Calculated properties

When monoclinic MoCrSb₄ in P2/m, #10 (-1% isotropic strain within the (001) plane) is calculated with PET-OMat-S (machine-learned potential), the energy relative to the unstrained cell is 1.898 meV/atom and the mean in-plane stress, positive in tension is -1.326 GPa.
We ran PET-OMat-S (machine-learned potential) on T′-phase Pr₂CuO₄ (+1.6% isotropic strain within the (001) plane) and found that its energy relative to the unstrained cell is 7.137 meV/atom and its mean in-plane stress, positive in tension is 4.906 GPa.
We ran GGA-PBEsol on zinc-blende SnC in F-43m (-0.8% uniaxial strain along [110]) and found that its energy relative to the unstrained cell is 0.798 meV/atom.
When rhombohedral Al4C3 in R-3m (-1.2% uniaxial strain along [1-100]) is calculated with MACE-MPA-0 (machine-learned potential), the energy relative to the unstrained cell is 1.146 meV/atom and the uniaxial stress, positive in tension is -2.675 GPa.
When an isolated sheet of HfSnS₂Se₂ (+3% in-plane biaxial strain) is calculated with CHGNet 0.3.0 (machine-learned potential), the energy relative to the unstrained cell is 7.485 meV/atom and the mean in-plane stress, positive in tension is 0.991 N/m.
When rhombohedral Sn₄C₃Ge in R3m, #160 (+1.6% isotropic strain within the (0001) plane) is calculated with LDA (remark: doubtful), the energy relative to the unstrained cell is 5.004 meV/atom.
We ran optB88-vdW on trigonal TiS₂ in P3̄m1, #164 (+3% isotropic strain within the (0001) plane) and found that its energy relative to the unstrained cell is 16.22 meV/atom and its mean in-plane stress, positive in tension is 4.487 GPa.
When monoclinic InGaAl₂N₄ in Cm, #8 (under uniaxial strain of +1.2% in the [010] direction) is calculated with SevenNet-l3i5 (machine-learned potential), the energy relative to the unstrained cell is 1.255 meV/atom and the uniaxial stress, positive in tension is 2.749 GPa.
We ran GGA-PBE on monoclinic MgZnO₂ in Pm, #6 (-1% isotropic strain within the (001) plane) and found that its energy relative to the unstrained cell is 2.278 meV/atom and its mean in-plane stress, positive in tension is -3.501 GPa.
We ran GGA-PBE on tetragonal InAlSb₂ in P4̄m2, #115 (under uniaxial strain of +1.6% in the [001] direction) and found that its energy relative to the unstrained cell is 1.244 meV/atom and its uniaxial stress, positive in tension is 0.739 GPa.
We ran SevenNet-0 (machine-learned potential) on an isolated sheet of PbSnI₆ (+1.2% in-plane biaxial strain) and found that its energy relative to the unstrained cell is 0.762 meV/atom and its mean in-plane stress, positive in tension is 0.136 N/m.
When 2H-CuInO2 in P63/mmc (-1.2% biaxial strain in the (0001) plane) is calculated with MACE-MPA-0 (machine-learned potential), the energy relative to the unstrained cell is 2.125 meV/atom and the mean in-plane stress, positive in tension is -2.009 GPa.
We ran GGA-PBE on rhombohedral ScBiAl₂O₆ in R3, #146 (under uniaxial strain of -0.8% in the [11̄00] direction) and found that its energy relative to the unstrained cell is 0.604 meV/atom and its uniaxial stress, positive in tension is -2.066 GPa.
When cubic LaAlO3 in Pm-3m (+3% uniaxial strain along [110]) is calculated with GGA-PBEsol, the energy relative to the unstrained cell is 9.788 meV/atom and the uniaxial stress, positive in tension is 9.808 GPa.
When monoclinic LuSbPNF₂ in Pm, #6 (+2.4% isotropic strain within the (010) plane) is calculated with PET-OMat-S (machine-learned potential), the energy relative to the unstrained cell is 7.891 meV/atom and the mean in-plane stress, positive in tension is 2.716 GPa.
We ran Stillinger-Weber (force field) on orthorhombic CdHg₂Te₃ in Imm2, #44 ((001) biaxial strain, ε∥ = +2.4%, ε⊥ = 0) and found that its energy relative to the unstrained cell is 10.87 meV/atom and its mean in-plane stress, positive in tension is 2.055 GPa.
When trigonal Hg₂SSe in P3m1, #156 (-0.75% isotropic strain within the (0001) plane) is calculated with PET-OMat-S (machine-learned potential), the energy relative to the unstrained cell is 0.772 meV/atom and the mean in-plane stress, positive in tension is -0.565 GPa.
When orthorhombic Sn₃Si₅ in Cmm2, #35 (under uniaxial strain of +2% in the [100] direction) is calculated with SCAN, the energy relative to the unstrained cell is 3.345 meV/atom and the uniaxial stress, positive in tension is 2.188 GPa.
We ran rigid-ion Morse (force field) on BaTiO3 in Amm2 (-1% biaxial strain in the (001) plane) (remark: doubtful) and found that its energy relative to the unstrained cell is 2.846 meV/atom and its mean in-plane stress, positive in tension is -3.624 GPa.
When monoclinic Ge₃Si₃N₈ in Cc, #9 (-0.75% isotropic strain within the (001) plane) is calculated with GGA-PBE, the energy relative to the unstrained cell is 1.631 meV/atom and the mean in-plane stress, positive in tension is -2.979 GPa.
When orthorhombic FeCoNi in Amm2, #38 (-3% isotropic strain within the (001) plane) is calculated with EAM (force field), the energy relative to the unstrained cell is 15.60 meV/atom and the mean in-plane stress, positive in tension is -7.749 GPa.
We ran GGA-PBEsol on an isolated sheet of BiTeCl (uniaxial strain of +1.6% parallel to the shortest primitive vector) and found that its energy relative to the unstrained cell is 0.863 meV/atom and its uniaxial stress, positive in tension is 0.448 N/m.
We ran GGA-PBE on monoclinic Fe₅Ni₂ in C2/m, #12 ((001) biaxial strain, ε∥ = +2.4%, ε⊥ = 0) (remark: doubtful) and found that its energy relative to the unstrained cell is 16.31 meV/atom.
When rhombohedral CdHgAsBr in R3m, #160 (under uniaxial strain of -3.6% in the [0001] direction) is calculated with GGA-PBEsol, the energy relative to the unstrained cell is 5.407 meV/atom and the uniaxial stress, positive in tension is -1.551 GPa.
We ran SCAN on FeMoPBi in P3m1 (+3.38% shear strain between [0001] and [1-100]) (remark: doubtful: it includes the strain energy of another functional's geometry) and found that its energy relative to the unstrained cell is 5.645 meV/atom.
We ran GGA-PBEsol on tetragonal TiTaN₂ in P4/mmm, #123 (+1% isotropic strain within the (001) plane) (remark: doubtful) and found that its energy relative to the unstrained cell is 4.486 meV/atom.
When CdZnO2 in P-4m2 (+1.2% biaxial strain in the (001) plane) is calculated with LDA, the energy relative to the unstrained cell is 0.564 meV/atom and the mean in-plane stress, positive in tension is 0.567 GPa.
When monoclinic W₂GeSi₃ in Pm, #6 (under uniaxial strain of +3% in the [001] direction) is calculated with SevenNet-l3i5 (machine-learned potential), the energy relative to the unstrained cell is 9.665 meV/atom and the uniaxial stress, positive in tension is 6.807 GPa.
We ran PET-OMat-S (machine-learned potential) on HfO2 in P42/nmc (+2% uniaxial strain along [001]) and found that its energy relative to the unstrained cell is 3.445 meV/atom and its uniaxial stress, positive in tension is 4.673 GPa.
We ran PET-OMAD-S+D3(BJ) (machine-learned potential) on rhombohedral NaLiNb₂O₆ in R3, #146 (+1.6% isotropic strain within the (0001) plane) and found that its energy relative to the unstrained cell is 5.340 meV/atom and its mean in-plane stress, positive in tension is 4.599 GPa.
When HfNi5 in F-43m (+1.5% shear strain between [110] and [001]) is calculated with SevenNet-0 (machine-learned potential), the energy relative to the unstrained cell is 0.676 meV/atom and the shear stress is 1.171 GPa.
We ran rigid-ion Morse (force field) on rhombohedral Mg₂SnSiO₆ in R3, #146 (+1.5% isotropic strain within the (101̄0) plane) and found that its energy relative to the unstrained cell is 3.925 meV/atom and its mean in-plane stress, positive in tension is 3.905 GPa.